Compound  Space group  System  Theory  Remark  Result
VCl2  C2/m  +3% shear strain between [010] and [001]  PET-OMat-S+D3(BJ) (machine-learned potential)  doubtful: it relaxed to a cell whose proportions differ from the given one's by over 8%  highest zone-centre vibration of the computed cell 290.9 cm⁻¹; energy relative to the unstrained cell 0.398 meV/atom; shear stress 0.221 GPa
Ba₂Bi₂O₂Se₃  C2/m, no. 12  -  r²SCAN  -  highest zone-centre vibration of the computed cell 544.9 cm⁻¹
LaSTeTl  R3m, no. 160  -  GGA-PBEsol  -  highest zone-centre vibration of the computed cell 214.6 cm⁻¹
CrPtPdCu  F222  -  PET-OMat-S (machine-learned potential)  -  highest zone-centre vibration of the computed cell 245.2 cm⁻¹
Mn₃S₂Te₂Zn  Pm, no. 6  under +2.4% shear between [001] and [010]  GGA-PBEsol  -  highest zone-centre vibration of the computed cell 337.4 cm⁻¹; largest spin moment on one atom 4.010 μB; energy relative to the unstrained cell 0.276 meV/atom; shear stress 0.163 GPa
LuPPd  Amm2, no. 38  -  SevenNet-0 (machine-learned potential)  -  highest zone-centre vibration of the computed cell 317.8 cm⁻¹
ordered Al₀.₅Ga₀.₅PO₄  C2, no. 5  -  GGA-PBEsol  -  highest zone-centre vibration of the computed cell 1186 cm⁻¹; energy of mixing from GaPO4 and AlPO4 in the C2221 structure 0.470 meV/atom
rutile tin dioxide  -  -  GGA-PBEsol  -  highest zone-centre vibration of the computed cell 733.1 cm⁻¹
Ag2In4Ni2BiSb3  C2  -  GGA-PBEsol  doubtful: the cells may differ in a second way, such as a distortion that only some of them made, so their differences needn't come from the stated change  highest zone-centre vibration of the computed cell 170.4 cm⁻¹
AsBr₅Sn₄  C2/m, no. 12  -  HSE06  -  highest zone-centre vibration of the computed cell 168.1 cm⁻¹
ordered Ba₀.₅Sr₀.₅ZrO₃  I4̄2m, no. 121  -  MACE-MPA-0 (machine-learned potential)  -  highest zone-centre vibration of the computed cell 744.8 cm⁻¹
InS  C2/m  -  PET-OMAD-S+D3(BJ) (machine-learned potential)  -  highest zone-centre vibration of the computed cell 314.7 cm⁻¹